DFT results

## rock-salt AlN, calculated at 600 K
r2SCAN meta-GGA results
frequency at 50% cumulative lattice thermal conductivity: 259 cm-1
frequency at 90% cumulative lattice thermal conductivity: 513 cm-1

## InAlSe2 in I4/mcm, at 300 K
r2SCAN+rVV10 results
frequency at 50% cumulative lattice thermal conductivity: 65 cm-1
frequency at 90% cumulative lattice thermal conductivity: 167 cm-1

## CrLiCl4 in Imma, calculated at 300 K
r2SCAN+U results
frequency at 50% cumulative lattice thermal conductivity: 57 cm-1
frequency at 90% cumulative lattice thermal conductivity: 161 cm-1

## AgBa2F8 in Immm, calculated at 300 K
r2SCAN meta-GGA results
frequency at 50% cumulative lattice thermal conductivity: 49 cm-1
frequency at 90% cumulative lattice thermal conductivity: 196 cm-1

## Bi2WO10Te2 in C2/c, calculated at 300 K
r2SCAN+rVV10 results
frequency at 50% cumulative lattice thermal conductivity: 36 cm-1
frequency at 90% cumulative lattice thermal conductivity: 244 cm-1

## Cr2MnSe4 in C2/m, calculated at 300 K
r2SCAN meta-GGA results
frequency at 50% cumulative lattice thermal conductivity: 63 cm-1
frequency at 90% cumulative lattice thermal conductivity: 130 cm-1

## WGd6O12 in R-3, calculated at 300 K
r2SCAN meta-GGA results
frequency at 50% cumulative lattice thermal conductivity: 49 cm-1
frequency at 90% cumulative lattice thermal conductivity: 135 cm-1

## Ga2Co21B6 in Fm-3m, calculated at 300 K
r2SCAN meta-GGA results
frequency at 50% cumulative lattice thermal conductivity: 71 cm-1
frequency at 90% cumulative lattice thermal conductivity: 198 cm-1

## Mg3Ba2F10 in C2/m, calculated at 300 K
r2SCAN meta-GGA results
frequency at 50% cumulative lattice thermal conductivity: 44 cm-1
frequency at 90% cumulative lattice thermal conductivity: 298 cm-1

## AgCsPSe3 in P21/c, calculated at 300 K
r2SCAN+rVV10 results
frequency at 50% cumulative lattice thermal conductivity: 18 cm-1
frequency at 90% cumulative lattice thermal conductivity: 82 cm-1

## HfBa2Te2S2 in I4/mmm, calculated at 600 K
r2SCAN+rVV10 results
frequency at 50% cumulative lattice thermal conductivity: 42 cm-1
frequency at 90% cumulative lattice thermal conductivity: 135 cm-1

## BaBOF3 in P21/c, calculated at 300 K
r2SCAN meta-GGA results
frequency at 50% cumulative lattice thermal conductivity: 71 cm-1
frequency at 90% cumulative lattice thermal conductivity: 509 cm-1

## RuZrTe in F-43m, calculated at 600 K
r2SCAN meta-GGA results
frequency at 50% cumulative lattice thermal conductivity: 91 cm-1
frequency at 90% cumulative lattice thermal conductivity: 163 cm-1

## SrAl2As2O7 in R32, at 600 K
r2SCAN meta-GGA results
frequency at 50% cumulative lattice thermal conductivity: 62 cm-1
frequency at 90% cumulative lattice thermal conductivity: 213 cm-1

## Fe2CsS3 in Cmcm, calculated at 600 K
r2SCAN+rVV10 results
frequency at 50% cumulative lattice thermal conductivity: 49 cm-1
frequency at 90% cumulative lattice thermal conductivity: 179 cm-1

## ZrHfCa2N4 in P2/m, calculated at 600 K
r2SCAN meta-GGA results
frequency at 50% cumulative lattice thermal conductivity: 106 cm-1
frequency at 90% cumulative lattice thermal conductivity: 328 cm-1